| Formula | Space group | Method | Plasma frequency ωp [eV] | vF,rms [×10⁵ m/s] | Figure of merit ρ0λ [×10⁻¹⁶ Ω m²] | Plasma frequency along the direction where it is lowest [eV] | max. plasma freq. [eV] | ρλ along the most favorable axis [×10⁻¹⁶ Ω m²] |
|---|---|---|---|---|---|---|---|---|
| Y₂AgAu₃ | P3̄m1 | DFT-r2SCAN | 4.08 | 5.07 | 16.9 | 3.94 | 4.15 | 15.6 |